| compound | functional | remark | adsorption Gibbs free energy ΔG_ads(T, p) at T = 200 °C and p = 10 Pa, harmonic approximation [eV] | adsorption Gibbs free energy ΔG_ads(T, p) at T = 300 °C and p = 10 Pa, harmonic approximation [eV] | adsorption Gibbs free energy ΔG_ads(T, p) at T = 400 °C and p = 10 Pa, harmonic approximation [eV] |
|---|---|---|---|---|---|
| Al(CH3CH(CH2)CH3)Cl2 adspecies on the (110) surface of Al/Ru-terminated RuAl | r2SCAN+rVV10//rev-vdW-DF2 | the same calculation in rev-vdW-DF2 missed its lab check on binding energies; the slab's lower magnetic state isn't used | -1.48 | -1.19 | -0.90 |
| CH2CCHNCH2 on θ-CuAl2(101), Al/Cu termination | rev-vdW-DF2 | this method missed its lab check on binding energies | -1.18 | -0.87 | -0.56 |
| AlH2I adsorbed on Al-terminated Ni2Al3(10-11) | RPBE//rev-vdW-DF2 | the same calculation in rev-vdW-DF2 missed its lab check on binding energies | -0.64 | -0.38 | -0.12 |
| PH3 adsorbed on Al/Cu-terminated η2-CuAl(001) (axes b < c < a) | rev-vdW-DF2 | this method missed its lab check on binding energies | 0.43 | 0.64 | 0.85 |